[PBEsol on rescaled r²SCAN geometries] Ru (space group P63/mmc), N-P pair (interstitial N and P on Ru's site), 96-site supercell, 1.67 Å apart, sharing no host neighbours, N beside 3 Ru (remark: not checked against measurements; the interaction reaches far, so further shells and periodic images may matter): binding energy of the complex (positive if association is favoured) = 1.026 eV
[RPBE on rescaled r²SCAN geometries] Al (aluminium) (space group Fm-3m), Cu-O pair (Cu on Al's site and interstitial O), 108-site supercell, 3.33 Å apart, sharing 2 host neighbours, O beside 4 Al (remark: not checked against measurements; may not be converged with the k-mesh): binding energy of the complex (positive if association is favoured) = 0.012 eV